Calculated properties

## cubic NaDyCu₆O₈ (Pm-3)
r2SCAN+U results
frequency of the lowest Γ-point optical mode: 143 cm-1

## triclinic Zn₂Sc₃In₅Sn₂O₁₈ (P-1)
G0W0 with spin-orbit coupling results
calculated E_gap: 3.8 eV

## orthorhombic Y₂SeS₂ (Immm)
r2SCAN+rVV10 results
mean atomic volume: 27 A^3/atom

## tetragonal SrAl₂ThO₆ (102) surface (P4/mmm)
DFT-r2SCAN results
E_surf: 1.6 J/m2

## orthorhombic Cs₃TaTe₄ (010) surface (Pnma)
r2SCAN+rVV10 results
E_surf: 0.2 J/m2

## orthorhombic SrCa(CO₃)₂ (Pmc2₁)
DFT-HSE06 results
calculated E_gap: 6.8 eV

## tetragonal ReAg₆Al₂ (I4/mmm)
DFT-PBEsol results
mean atomic volume: 16 A^3/atom

## Cs3Sc4Se8 (R-3m)
r2SCAN+rVV10 results
mean atomic volume: 30 A^3/atom

## rhombohedral silver aluminum disulfide (R-3m)
r2SCAN+rVV10 results
ΔHf: -0.9 eV per atom

## monoclinic Y₁₁Ga₂₀VO₄₈ (C2)
r2SCANh results
remark: the magnetic order is undecided
magnetic moment per atom: 0.0 Bohr magnetons per atom

## WO2 (P21)
r2SCAN+U results
modulus of rigidity: 139 GPa
Young's modulus E: 351 GPa

## monoclinic CeY₂Nb₃O₁₂ (C2/c)
DFT-r2SCAN results
ρ: 5.71 g cm⁻³
formation energy with respect to competing phases: 5 meV/atom
cohesive energy of the solid: 7.08 eV per atom

## Lu2Bi2Hf3O12 (P-1)
DFT-r2SCAN results
ρ: 9.72 g cm⁻³
formation energy with respect to competing phases: 46 meV/atom
cohesive energy of the solid: 6.61 eV per atom

## rhombohedral strontium orthoborate (R-3c)
DFT-r2SCAN results
modulus of rigidity: 20 GPa
Young's modulus E: 57 GPa

## trigonal CsBa₆HfRu₄O₁₈ (P3m1)
r2SCAN+rVV10 results
B0: 102 GPa

## monoclinic YMg₃BeB₁₅ (Pm)
DFT-r2SCAN results
ρ: 2.95 g cm⁻³
formation energy with respect to competing phases: 77 meV/atom
cohesive energy of the solid: 5.51 eV per atom
density of states at the Fermi energy: 0.01 per eV per atom